Calculated properties

According to rVV10, Ge3S2Se3Te (space group P3m1) (on the lattice of Hf3S2Se3Te) has a density of states N(E) averaged over approximately EF ± 0.2 eV of 0.448 states/eV per atom.